We ran HSE06 on r2SCAN geometries on an O atom (neighbours Ga at 1.85 Å (which has 4 O), In at 2.05 Å (4 O), In at 2.46 Å (6 O); 3.06 Å from the defect) at an O vacancy (charge +1; the missing O was bonded to 3 In; nearest metals In at 2.2 Å, In at 2.3 Å, In at 2.8 Å, Zn at 3.6 Å and In at 3.7 Å) in amorphous In-Ga-Zn-O (In:Ga:Zn = 10:1:1) (remark: a learned potential made the glass; it may ionize in a larger cell; this form is never the stable one in HSE06) and found that its s-orbital spin population in the atom's PAW sphere is 0.005 electrons and its l = 1 projected spin population in the atom's PAW augmentation sphere is 0.050 electrons. When the band of the umbrella of CH3 bonded to C (one mode per cell) at the reacting site after the step N-H* + Ru(EtCp)(dmpd) → N-Ru(EtCp)* + Hdmpd (dmpd = 2,4-dimethylpentadienyl) on β-Si3N4(0001) surface terminated with 6.0 NH2 and 6.0 NH per nm² (in-plane cell area of 1.5 nm²) is calculated with GGA-PBEsol (remark: not checked against measurements; the product may have lower forms; rough, from few k-points), the infrared intensity per cell, sum of the two in-plane polarizations is 16 km/mol. When an O atom (neighbours In at 2.10 Å (which has 5 O), In at 2.14 Å (5 O), In at 2.19 Å (5 O); 3.18 Å from the defect) at an O vacancy (charge +2; the missing O was bonded to 3 In; nearest metals In at 2.3 Å, In at 2.5 Å, In at 3.2 Å, In at 3.6 Å and In at 3.7 Å) in In-Zn-O in the amorphous phase (In:Zn at. ratio 5:1) (spectrum broadened by 1 eV, photon energies calibrated using the experimental ZnO peak) is calculated with LAK with a full core hole on r2SCAN geometries (remark: such values missed their lab check; a learned potential made the glass; includes a lasting rearrangement of the glass), the photon energy at which the O K-edge absorption cross section first reaches 0.25 Mb is 530.72 eV, the O K-edge XAS centroid (528–548 eV) is 538.06 eV, the E_peak (O K-edge XAS, peak 1 of 7) is 531.8 eV, the E_peak (O K-edge XAS, 2nd of 7 peaks) is 533.6 eV, the energy position of peak 3 of 7 in the O K-edge absorption spectrum is 535.1 eV and the O K-edge XAS peak position (4th of 7 peaks) is 537.0 eV. We ran LAK on r2SCAN geometries on an O atom (bonded to 3 In and 1 Zn; 3.78 Å from the defect) at an O vacancy holding one H (charge -1; as H on metal; the missing O was bonded to 1 Ga and 3 Zn; nearest metals Zn at 1.5 Å, Ga at 1.7 Å, Zn at 2.0 Å, Zn at 2.3 Å and Ga at 3.5 Å) in amorphous In-Ga-Zn-O (In:Ga:Zn = 1:3:6) (remark: such values missed their lab check; a learned potential made the glass; metals trap two of the electrons, and in HSE06 such forms are almost never as stable as charge +1) and found that its oxygen-17 quadrupolar coupling C_Q is 3.87 MHz. We ran DD-RSH-CAM on the Bi(Ba) defect in tetragonal BaO3Ti (remark: the perfect host is probably unstable at 0 K; a further charge may be stable) and found that its highest thermodynamically stable charge state is 1 e and its lower limit of the stable charge states is 0.00 e. We ran HSE on the Ce(Zr) defect in zircon (O4SiZr) and found that its nearest-neighbour Ce–O distance, charge state 0 is 2.22 Å, its Δr(Ce) from the lattice site, q = 0 is 0.00 Å, its nearest-neighbour Ce–O distance, charge state -1 is 2.29 Å and its Δr(Ce) from the lattice site, q = -1 is 0.00 Å. We ran r²SCAN on indium diffusing interstitially in zircon-type HfO4Si (path: the lowest for long-range travel along one line, charge +1) (remark: a rival form or path lies close; not checked against measurements) and found that its lowest eigenvalue of the saddle-point elastic dipole tensor relative to the orientation-averaged ground state (positive for lattice expansion) is -1.4 eV, its intermediate principal component of the activation elastic dipole, saddle point minus orientation-averaged ground state (positive if it expands the crystal) is -0.4 eV and its largest principal value of the saddle-point elastic dipole tensor relative to the orientationally averaged ground-state dipole tensor (positive for lattice expansion) is 1.9 eV. We ran B3LYP-D4/C-PCM on the aqueous cleavage of the In-N bond of InF2(H2O)-NHIn(OH)2(H2O) (a cluster model of InN) by H2O2 (keeping its O-O bond) (with 3 extra explicit water molecules and 1 M etchant, route where the new group first attaches to the metal) (remark: this method missed its lab check; the metal has fewer neighbors than in many solids, so may react far more easily than its film; the metal may hold too few waters; ωB97M-V's barriers on metals are below measured ones; forms with a further bridge, which can be much lower, were left out) and found that its Gibbs free energy rise ΔG (25 °C, between the two barrier-defining points of ωB97M-V) is 66.2 kJ mol⁻¹. When an ordered monolayer of the amine C10H6F17N (R-NH2 → RNH2*, R = 1H,1H,2H,2H-perfluorodecyl) on bare WC(0001), ending in W (2.28 molecules per nm², 1 per cell) is calculated with rev-vdW-DF2 (remark: this kind of calculation missed its lab check), the d_SAM (top uncoated-surface atom to top adsorbate atom, excl. H) is 11.0 Å. We ran optB88-vdW//rev-vdW-DF2 on CH3CCHC* dissociation into CH2CCHC* + H* on ScSi(010) (Sc/Si termination, c < a < b setting) (remark: the same calculation in rev-vdW-DF2 missed its lab check) and found that its energy barrier for the surface reaction from the adsorbed initial state is 1.15 eV. When SiH3Cl* → SiH3* + Cl* on the Si-terminated TaSi2(10-12) surface with 7.9 CH3O/nm² preadsorbed (in-plane cell area 1.53 nm²) is calculated with rev-vdW-DF2 (remark: this method missed its lab check on clean surfaces' barriers; the layer has a lower arrangement that the search missed; the surface itself rearranges; the search may have missed a lower arrangement of the layer; may include a further rebuilding of the surface; any barrier to entering the layer is left out; no saddle, and the path may rise further), the top of the proposed energy profile, with the gas-phase reactant as the zero of energy is -0.01 eV. We ran HSE on the Ni(B) defect in monoclinic Al7BN8 (space group No. 8) (atomically ordered alloy) (remark: this method missed its lab check on levels) and found that its E_ZPL (electron capture, initial charge 0) is 3.44 eV, its relaxation energy for electron capture in charge state 0 is 0.72 eV, its average phonon energy ⟨ħω⟩ for electron trapping at a defect of charge 0 is 87 meV, its lower bound to the Huang-Rhys S factor for electron capture at a centre in charge state 0 is 8.2, its classical barrier for nonradiative electron capture in the 0 charge state is 2.57 eV and its photoluminescence peak energy for radiative recombination of a conduction-band electron with the defect in charge state 0 is 2.72 eV. When the reaction AlMe3 → AlMe2* + Me* (dissociative adsorption) on monolayer MoS2, with one top S in 16 missing (1.40 nm² cell) is calculated with r2SCAN+rVV10 (remark: the path was followed in a higher electronic state), the Al-S bond length of the newly formed bond in the product is 2.50 Å and the C-Mo bond length of the newly formed bond in the product is 2.30 Å. When the Va(O)-Sc(Hf) complex in m-HfO2 (charge 0, spin 1/2, on the O site with 3 Hf at a mean 2.08 Å, about C1 symmetry, nucleus: O with 3 Hf at 2.05 to 2.11 Å, 2.11 Å from the atom with the most spin) is calculated with DD-PBE0 on HSE06 geometries, the ¹⁷O Fermi contact term is -5.23 MHz, the anisotropic part b of the ¹⁷O hyperfine interaction (A∥ = a_iso + 2b) is -3.15 MHz and the integrated spin magnetization in the atom's Voronoi volume is 0.049 electrons. We ran HSE06 (partly with r2SCAN force constants) + T-matrix and Boltzmann transport on the Sn(As) defect in AsGa (net charge: +1, unpaired electrons: 2, free-carrier scattering omitted) (remark: the same calculation in r2SCAN missed its lab check on dopants that give free carriers; the defect's scattering is probably a little low; leaves out scattering by the defect's spin or reorientation; rough, as its electronic state depends on the k-points) and found that its lattice thermal conductivity at 300 K for a defect concentration of 1 × 10¹⁷ cm⁻³ is 46.1 W/(m K), its phonon heat conductivity for 1 × 10¹⁸ defects per cubic centimetre at 300 K is 45.5 W/(m K), its lattice heat conductivity for 1 × 10¹⁹ defects per cubic centimeter at 300 K is 40.6 W/(m K), its 300 K lattice thermal conductivity at a defect density of 1E20 cm-3 is 25.4 W/(m K) and its phonon thermal conductivity at 300 K and a defect density of 1 × 10²¹ cm⁻³ is 10.3 W/(m K). When the gas-phase reaction VOCl3 + N2H4 → VO(NH2NH)Cl2 + HCl is calculated with ωB97M-V//ωB97X-D3(BJ) (remark: this method missed its lab check on transition metals' reaction enthalpies), the ΔH of reaction at 298 K is -22.3 kJ mol⁻¹, the ΔG of reaction at 100 °C and 1 bar is -15.4 kJ mol⁻¹, the ΔG of reaction at 200 °C and 1 bar is -13.7 kJ mol⁻¹, the ΔG of reaction at 300 °C and 1 bar is -12.3 kJ mol⁻¹ and the ΔG of reaction at 400 °C and 1 bar is -11.0 kJ mol⁻¹. When the Ta(Ga) defect in GaP (charge 0, spin 1, about Td symmetry, nucleus: P with 4 Ga at 2.35 to 2.36 Å, 5.96 Å from the atom with the most spin, mean of 12 alike) is calculated with r2SCAN on HSE06 geometries, the integrated spin magnetization in the atom's Voronoi volume is 0.006 electrons. When the reaction TiI4* → TiI3* + I* on Al-terminated γ-TiAl(110) precovered with 8.8 CH3 per nm² (in-plane cell area 1.37 nm²) is calculated with harmonic transition-state theory on r2SCAN+rVV10//rev-vdW-DF2 (remark: the same calculation in rev-vdW-DF2 missed its lab check on clean surfaces' barriers; the surface itself rearranges; the energy of spin polarization is rev-vdW-DF2's; the layer rearranges into a lower form than its reference; the layer has a lower arrangement that the search missed; counts from the reactant's rearranged layer; the search may have missed a lower arrangement of the layer; may include a further rebuilding of the surface; the layer is metastable; the slab's lower magnetic state isn't used; may be too fast, as any rise to the separated fragments isn't counted; DFT didn't follow the whole path), the decadic logarithm of the forward rate coefficient in s⁻¹ at 200 °C is 7.2, the decadic logarithm of the forward rate coefficient in s⁻¹ at 300 °C is 8.1 and the decadic logarithm of the forward rate coefficient in s⁻¹ at 400 °C is 8.7. When the SiH3CH3* → SiH2CH3* + H* elementary reaction on Si-terminated MnP-type RhSi ((011) facet, axes b < a < c) with an F precoverage of 10.1 per nm² (in-plane cell area 1.58 nm²) is calculated with RPBE//rev-vdW-DF2 (remark: the layer has a lower arrangement that the search missed; the surface itself rearranges; counts from the reactant's rearranged layer; may include a further rebuilding of the surface; the barrier may be too low, as DFT didn't follow the whole path; any barrier to entering the layer is left out), the TS energy vs. gas-phase reactant is 0.43 eV. When S on N's site at the threading edge (a-type) dislocation in AlN (space group P63mc) (Burgers vector 1/3⟨11-20⟩, line along [0001], glide plane (1-100), core structure: 4 ring, one defect per 10.0 Å of line) is calculated with r²SCAN, the distance between sulfur and its closest atom in the bulk, charge +1 is 2.21 Å and the Löwdin charge of S in the bulk, charge state +1 is -0.24 e. When the reaction Ni(tmeda)Cl2* + Al(N(CH3)2)2* → Ni(tmeda)Cl* + Al(N(CH3)2)2Cl* on Al-terminated NiAl(100) (tmeda: tetramethylethylenediamine) is calculated with RPBE//rev-vdW-DF2 (remark: the barrier may be far too high, as the path may not begin at the reactant's lowest pose), the transition-state energy relative to the separately adsorbed reactants is 1.27 eV. When the N(O)-Mg(In) complex in bixbyite In2O3 (space group No. 206) (charge +1, spin 1/2, on the In site with 6 O at a mean 2.19 Å, about C1 symmetry, nucleus: In with 5 O at 2.08 to 2.20 Å, 3.06 Å from the atom with the most spin) is calculated with PBEsol on HSE06 geometries, the quadrupolar coupling constant C_Q of ¹¹⁵In is -113 MHz and the integrated spin magnetization in the atom's Voronoi volume is 0.004 electrons. When scission of a ring bond in cyclo[C(CH3)(O)CHCHCHCH]*, yielding CH3C(O)CHCHCHCH*, on Pt(111) is calculated with harmonic transition-state theory on optB88-vdW//rev-vdW-DF2 (remark: the same calculation in rev-vdW-DF2 missed its lab check on barriers), the decadic logarithm of the forward rate coefficient in s⁻¹ at 200 °C is 5.5, the decadic logarithm of the forward rate coefficient in s⁻¹ at 300 °C is 6.9, the decadic logarithm of the forward rate coefficient in s⁻¹ at 400 °C is 8.0 and the log₁₀ of the backward rate constant k_b (s⁻¹) at 300 °C is 2.0. When the Zr(Al)-Mg(Al) complex in α-Al2O3 (charge -1, spin 1/2, about C1 symmetry, nucleus: O with 3 Al at 1.82 to 1.94 Å and 1 Zr at 2.09 Å, 2.09 Å from the atom with the most spin) is calculated with PBEsol on HSE06 geometries, the ¹⁷O Fermi contact term is 3.01 MHz, the anisotropic part b of the ¹⁷O hyperfine interaction (A∥ = a_iso + 2b) is -5.31 MHz, the ¹⁷O quadrupolar coupling constant C_Q is -2.61 MHz and the integrated spin magnetization in the atom's Voronoi volume is 0.066 electrons. We ran optB88-vdW//rev-vdW-DF2 on the Si2Cl6 adsorbate on the Si termination of Mo3Si(110) with an existing PF3 adlayer (3.0 PF3 nm⁻²) (in-plane cell area 1.35 nm²) (remark: the same calculation in rev-vdW-DF2 missed its lab check on clean surfaces) and found that its E_ad (negative = bound) is -0.87 eV. When Y_i in amorphous Zr41Si11N48 (largest interstitial voids as initial sites, relaxed, arithmetic mean over sites) is calculated with PBEsol on r2SCAN geometries (remark: the same calculation in r2SCAN missed its lab check; a learned potential made the glass; other atoms move most in some hops; an estimate, as the glass settled further at some sites; single hops understate the barrier to diffusion), the insertion energy at the transition state of the easiest hop, with respect to bulk Y is 0.24 eV. We ran HSE06 ΔSCF on r2SCAN geometries on the nearest metal to an H on metal at interstitial H (charge -1) in InGaZnO4 (amorphous) (remark: not checked against measurements; a learned potential made the glass; without the cell's charged background, about 0.2 eV higher per unit of positive charge; some sites include a lasting rearrangement of the glass; most sites probably have a lower form) and found that its mean In 3d core-level binding-energy shift over 17 In sites (relative to the In mean in the defect-free film) is -0.06 eV, its lower end of the range of In 3d binding-energy shifts ΔE_b at 17 In sites (zero at the In mean of the film without defects) is -0.53 eV, its In 3d core-level shift (CLS) from the mean In 3d BE of the defect-free film, maximum across the 17 sites that are In is 0.24 eV, its In 3d core-level binding energy shift relative to the In average in the defect-free film, averaged over the 9 sites bonded to 4 O and 1 H is 0.02 eV and its mean Zn 2p core-level binding-energy shift over 31 Zn sites (relative to the Zn mean in the defect-free film) is -0.06 eV. We ran rev-vdW-DF2 on the reaction AlH2I* → AlHI* + H* on Al-terminated Ni2Al3(10-11) (remark: this method puts whole depositions too far uphill) and found that its reaction energy for separately adsorbed reactants and products is 0.10 eV. We ran harmonic transition-state theory on rev-vdW-DF2 on Ru(cyclo-CCHCHCHCH)(C2H5)(CO)2* → Ru(C2H5)(CO)2* + cyclo-CCHCHCHCH* on Ru(10-11) (remark: this method missed its lab check on barriers) and found that its log10 k_b (s⁻¹ per site, unit coverages) at 300 °C is 6.3. We ran CCSD(T) with measured sublimation enthalpies on the reaction MoCp(CO)2(NO)(g) + 21/4 O2(g) → Mo(s) + 4 CO2(g) + 3 CO(g) + 1/2 N2(g) + 5/2 H2O(g) and found that its enthalpy of reaction at 298 K is -23.76 eV. We ran r²SCAN on interstitial In near the a-SiO2/a-InGaZnO4 interface (model 2) (5.1 Å into the amorphous InGaZnO4 from interface 1, bonded to 5 O at charge +3) (remark: one site in one model; shallow levels aren't counted; includes a wider rearrangement of the stack; the defect moves or rebonds away from this site) and found that its lowest-formation-energy charge state across the whole amorphous InGaZnO4 band gap is 3 e. When the Va(Si)-P(Si) complex in α-quartz O2Si (N↑ − N↓ equivalent to 2 μB at q = +1 and 1 μB at q = 0) is calculated with r²SCAN (remark: this method missed its lab check), the (+1/0) level relative to the valence band maximum is 1.64 eV and the donor ionization energy (+1/0) is 4.97 eV.